First-principles data

With HISS, we obtain for interstitial Si near the interface of SiO2 on Si(001) (model 3) (interface 1, 2.3 Å into a-SiO₂, charge +2: bonded to 2 O + 2 Si, charge -2: bonded to 3 Si) (remark: one site in one model; a metastable level in HSE06; includes a wider rearrangement of the stack; the defect moves or rebonds away from this site; its depth differs with its charge; the same calculation in HSE06 missed its lab check) a Fermi energy relative to the Si VBM at which charge states +2 and +1 are equally stable of 0.29 eV. Calculations on an interstitial H atom near the interface of an Al₂O₃ layer on Si(001) (0.2 Å into the amorphous Al2O3 from interface 1, the upper (001) face of Si against Al2O3, bonded to 1 O at charge +1, bonded to 1 Si at charge -1) with HISS (remark: one site in one model; a metastable level in HSE06; includes a wider rearrangement of the stack; its rebonding leaves an atom further out short of a bond; not converged with the cell's size; its depth differs with its charge; the same calculation in HSE06 missed its lab check) yield a Fermi energy relative to the Si VBM at which charge states +1 and 0 are equally stable of 1.15 eV. With hybrid DFT (HSE06), we obtain for platinum on the silicon site near the Si₄O₅N₂/silicon(001) interface (3.4 Å from interface 1 on the Si side) (remark: one site in one model) a Fermi energy relative to the Si VBM at which charge states +1 and 0 are equally stable of 0.03 eV and a Fermi energy relative to the Si VBM at which charge states 0 and -1 are equally stable of 0.83 eV. With hybrid DFT (HSE06), we obtain for N on Si's site with added H near the interface of HfO2 on Si(001) (1.8 Å into the Si from interface 1, the upper (001) face of Si against HfO2) (remark: one site in one model; one charge is only metastable; the passivant doesn't stay bonded at the defect; includes a wider rearrangement of the stack; its depth differs with its charge; this method missed its lab check) a Fermi energy relative to the Si VBM at which charge states +2 and 0 are equally stable of -1.57 eV, a Fermi energy relative to the Si VBM at which charge states +1 and 0 are equally stable of -3.17 eV and a Fermi energy relative to the Si VBM at which charge states 0 and -1 are equally stable of 2.37 eV.